DFT results

HSE06 predicts that Mg3AuCu2 (space group P-3m1) has a DOS near E<sub>F</sub> (about ±0.2 eV) of 0.244 states/eV per atom.
HSE06 gives BaAsO<sub>3</sub> (space group Fm-3m) a largest normal-mode wavenumber at the simulation cell's Brillouin-zone center of 629.5 1/cm.
HSE06 predicts that NiAl<sub>4</sub>Si (space group P4/mmm) (remark: doubtful; without LO-TO splitting) has a highest phonon wavenumber at q = 0 (without LO–TO splitting) of 350 1/cm.
PBEsol gives Cd<sub>4</sub>SSe<sub>3</sub> (space group P-4m2) a computed electronic band gap of 0.57 eV.
SOGGA gives YInS2 (space group R-3m) a cell volume per atom of 24.1 Å³ per atom.
PBEsol predicts that LaScAl<sub>2</sub> (space group P4/mmm) (remark: without LO-TO splitting) has a highest phonon wavenumber at q = 0 (without LO–TO splitting) of 256 1/cm.
HSE06 gives BaTaO3 (space group Pm-3m) a DOS near E<sub>F</sub> (about ±0.4 eV) of 0.196 states/eV per atom.
HISS predicts that V<sub>4</sub>Mn<sub>2</sub>Ir<sub>5</sub>Ru (space group I4/mmm) has a computed electronic band gap of 0.00 eV.